Simulation summary

compound & symmetry & functional & result \\
\hline
BaNd2CoS5 & I4/mcm & r²SCAN & Ba 5p electron count per atom (filled states) 6.0; barium 5p band centre (filled states only, valence band top at zero) -12.60 eV; Nd 5d electron count per atom (filled states) 1.9; Co 3d electron count per atom (filled states) 7.4; cobalt 3d band centre (filled states only, valence band top at zero) -2.44 eV; S 3p electron count per atom (filled states) 4.9 \\
BaMgZnS3 & Cmcm & r²SCAN & bulk/shear modulus ratio 1.85; speed of longitudinal sound waves 4.70 km/s; shear wave velocity 2.63 km/s; Debye sound velocity vD 2.93 km/s; Debye temperature 310 K; minimum lattice thermal conductivity 0.70 W/m-K \\